crystal & space group & functional & formation enthalpy [eV atom⁻¹] \\
\hline
PoTe₄At₅ & I4/mmm & r²SCAN & 0.26 \\
AgGaGe₂AsP₃ & P1 & r²SCAN & -0.13 \\
AgZn₇Al₄ & P3̄m1 & r²SCAN & 0.01 \\
G-phase MnAl₁₂ & - & r²SCAN & -0.07 \\
Os₃O₈ & Cmmm & r2SCAN+rVV10 & -1.03 \\
BeScAlTiO₆ & P2₁/c & r²SCAN & -3.38 \\
MgGa₂As₂Te₂S₂ & P3̄m1 & r2SCAN+rVV10 & -0.63 \\
RaNiO₃ & P6₃/mmc & r2SCAN+U & -1.82 \\
Pr23Os7Cd4 & P63mc & r²SCAN & -0.17 \\
SnBrF & Pnma & B3LYP & -1.66 \\
LiSi₂As₃ & Cmc2₁ & r2SCANh & -0.28 \\
PbPoSe₃ & R3m & r2SCAN+rVV10 & -0.30 \\
RbMn₄O₈ & P2₁/m & r²SCAN & -2.08 \\
LiAgGe & P6₃/mmc & GGA-PBEsol & -0.19 \\
Sn₃TeSe₂ & P3m1 & r2SCAN+rVV10 & -0.38 \\
As₄S₃ & R3 & r2SCAN+rVV10 & -0.09 \\